We ran DD-PBE0 on HSE06 geometries on Ti on Al's site next to Y on Al's site in wurtzite AlN (P63mc) (charge 0, spin 1/2, about Cs symmetry, nucleus: Al with 4 N at 1.87 to 1.90 Å, 3.17 Å from the atom with the most spin, mean of 2 alike) and found that its ²⁷Al nuclear quadrupole coupling constant (NQCC) is 1.90 MHz and its Voronoi spin population of the atom is 0.004 electrons.

When V(O)–V(O) in θ-Al₂O₃ (charge +1, spin 1/2, on the O site with 3 Al at a mean 1.83 Å and the O site with 3 Al at a mean 1.79 Å, about C1 symmetry, nucleus: Al with 2 O at 1.78 to 1.81 Å, with the most spin) is calculated with PBEsol on HSE06 geometries (remark: this charge is never the stable one; the sign means little, as η is near 1), the ²⁷Al nuclear quadrupole coupling constant (NQCC) is 16.0 MHz.